r²SCAN predicts that an O atom (neighbours Zn at 1.97 Å (which has 4 O), In at 2.08 Å (6 O), In at 2.08 Å (5 O); 2.38 Å from the defect) at interstitial H (charge 0; as H on metal; nearest metals Zn at 1.7 Å, Zn at 1.7 Å, In at 3.0 Å, Ga at 3.3 Å and Zn at 3.7 Å) in a-InGaZnO (In:Ga:Zn = 5:1:6) (remark: a learned potential made the glass; the structure isn't a minimum in HSE06; this form is never the stable one in HSE06) has a local s spin magnetization inside the PAW sphere of 0.005 electrons and an α minus β p-electron population in the atom's PAW sphere of 0.108 electrons.
LAK on r2SCAN geometries gives an In atom (neighbours O at 2.05, 2.11, 2.13 and 2.29 Å; nearest metal Ga at 2.90 Å; 4.99 Å from the defect) with the most spin in its sphere at an O vacancy (charge +1; the missing O was bonded to 2 Ga and 1 Zn; nearest metals Zn at 2.0 Å, Ga at 2.3 Å, Ga at 2.4 Å, Ga at 3.0 Å and In at 3.4 Å) in a-InGaZnO (In:Ga:Zn = 1:3:2) (remark: a learned potential made the glass; this form is never the stable one in HSE06) a local s spin magnetization inside the PAW sphere of 0.081 electrons, an α minus β p-electron population in the atom's PAW sphere of 0.049 electrons and a net spin of d character in the atom's projector augmented-wave sphere of 0.013 electrons.